Calculated properties

crystal	symmetry	system	functional	remark	result
α-cristobalite SiO₂(101) surface with a single-silanol density of 4.9 nm⁻²	-	reaction O-H* + Co(MeCp)2 → O-Co(MeCp)* + MeCpH (first ligand exchange), 1.63 nm² surface cell	r2SCAN+rVV10	this method missed its lab check on barriers; a spin crossing wasn't calculated; its electronic state is in doubt	overall barrier (largest rise from any state to a later one, desorption included) 1.75 eV
CH₂C(O)CHCHCHC* dissociation to CH₂C(O)CCHCHC* + H* at the (111) surface of platinum	-	-	RPBE//rev-vdW-DF2	not checked against measurements	reaction energy (each species adsorbed separately) -0.03 eV
gallium arsenide	-	Au at the Ga position, M_tot = 3 μ_B at q = +1, M_tot = 2 μ_B at q = 0	r2SCAN meta-GGA	the spin is unsure; one charge would lose its carrier to a band; such energies were too low in their lab check	vertical emission energy if radiative (electron capture at charge +1) 0.96 eV
bilayer of GaSe-type Ga2SSe (Se-Ga-Ga-S from the bottom) on GaSe-type Ga2SSe (S-Ga-Ga-Se from the bottom) in AbbA AccA stacking	-	stacking listed bottom to top, anions in uppercase	optB86b-vdW	not checked against measurements; sensitive to the choice of valence shells	energy relative to AbbA BaaB stacking 63.65 meV per unit cell; interlayer spacing between the facing atomic planes 3.834 Å
zirconium disilicide	Cmcm	K at the Si position, most favorable crystallographically distinct site, rich conditions limited only by the pure elements or spontaneous vacancies, no other intermetallics or compounds included	RPBE on r2SCAN geometries	not checked against measurements	solution energy (Zr-rich, K from bulk K) 3.53 eV; solution energy (Si-rich, K from bulk K) 4.36 eV
strontium fluoride	Fm-3m	fluorite structure, uniaxial tension along [110], all other stress components relaxed	r2SCAN meta-GGA	-	distance between the Sr-F neighbours that the load stretches most (at 12.5% tensile strain) 2.679 Å
the reaction Ni(Me-amd)2(g) + 4 SiH3Cl(g) → NiSi2(s) + 2 CH3NC(CH3)NCH2(g) + 2 SiCl2(g) + 7 H2(g)	-	Me-amd: N,N'-dimethylacetamidinate	CCSD(T) with measured sublimation enthalpies and rev-vdW-DF2's formation energy of the solid	-	reaction enthalpy at 298 K 3.17 eV
a single Co adatom on Ru(0001) with Pt in a quarter of its top layer	-	-	DFT (PBEsol)	not checked against measurements; the added element's arrangement is assumed	hopping diffusion barrier in the easiest direction 0.634 eV
bilayer of PtSSe (S-Pt-Se from the bottom) on GaS with its upper layer shifted 7/12 of the cell's long diagonal from AbbA AcB stacking	-	stacking written bottom first, anion sites capitalized, strained to a common cell, AbbA BaC stacking sits at 1/3	r2SCAN+rVV10	not checked against measurements	energy relative to AbbA BaC stacking 7.34 meV per unit cell; interlayer spacing between the facing atomic planes 3.090 Å; electrostatic potential step (vacuum above minus below) 552.0 mV
reactant complex of the gas-phase oxidative addition Ru(dmbd)(CO)2 + H2S → RuH(dmbd)(SH)(CO)2	-	singlet; dmbd: 2,3-dimethylbutadiene	ωB97X-D3(BJ)	-	S-H distance (bond that the reaction breaks) 1.34 Å; S-H Mayer bond order (bond that the reaction breaks) 0.95; Ru-S distance (bond that the reaction forms) 2.40 Å; Ru-S Mayer bond order (bond that the reaction forms) 0.58; Ru-H distance (bond that the reaction forms) 3.11 Å; Ru-H Mayer bond order (bond that the reaction forms) 0.00
F substituting for O at the (101) twin boundary in monoclinic HfO₂	-	replacing O 0.2 Å from the boundary plane, charge state of +1, 0.82 nm² of boundary per solute	r2SCAN meta-GGA	not checked against measurements; no finite-size charge correction	segregation energy from a substitutional site in bulk HfO2 (negative if bound) -0.18 eV
thermal ALD of Ir on Ir(211) from Ir(CH2CHCHCH2)Cp, then NH3	-	doses: 10 Pa for 2 s then 100 Pa for 10 s, with 5 s purges	a mean-field microkinetic model on RPBE//rev-vdW-DF2 (worse than guessing on published processes)	this model missed its lab check; every site acts as a step edge in the model; the precursor already loosens a ligand as it lands; the model has no sink for the precursor's carbon, so any that stays limits growth; self-limited growth	net Ir growth per cycle (400 °C) 3.7 atoms/nm²
sphalerite-type AlN with Be and Sn occupying 16.7% and 16.7% of the cation sublattice, respectively	-	zero stress, one Al₃₂Be₈Sn₈N₄₈ special quasirandom structure (SQS)	r2SCAN meta-GGA	not checked against measurements	energy relative to the wurtzite phase 9.2 meV per formula unit
amorphous InGaO_x (In/Ga = 3/1)	-	O atom (bonded to 4 In; 3.98 Å from the defect) at an O vacancy with one H 3.6 Å away (charge -1; as H on metal; the missing O was bonded to 3 In and 1 Ga; the metals nearest to the vacant site are Ga at 1.3 Å, In at 1.7 Å, In at 2.6 Å, In at 2.6 Å and In at 3.7 Å)	LAK on r2SCAN geometries	such values missed their lab check; a learned potential made the glass; metals trap two of the electrons, and in HSE06 such forms are almost never as stable as charge +1	quadrupole coupling C_Q of ¹⁷O 1.53 MHz
wurtzite GaN	P63mc	interstitial Ta, charge +3, no free-carrier scattering, 1e20 defects/cm³, 300 K, relaxation-time approximation	r2SCAN + T-matrix and Boltzmann transport	this method missed its lab check on dopants that give free carriers; the defect's scattering is probably a little low	phonon frequency (below which 50% of the heat is carried) 2.3 THz; phonon mean free path (below which 50% of the heat is carried) 130 nm
amorphous In-Ga-Zn oxide (In:Ga:Zn = 2:3:1)	-	Zn atom (with a share of the trapped electrons; neighbours O at 1.97, 2.00 and 2.10 Å; nearest metal In at 2.54 Å; 1.42 Å from the defect) at an O vacancy (charge 0; the missing O was bonded to 2 In, 1 Ga and 1 Zn; nearest metals Zn at 1.4 Å, In at 1.8 Å, In at 2.3 Å, Ga at 2.7 Å and Ga at 3.8 Å)	r2SCAN meta-GGA	a learned potential made the glass	gain of s electrons in the atom's sphere (relative to the same atom without the defect) 0.08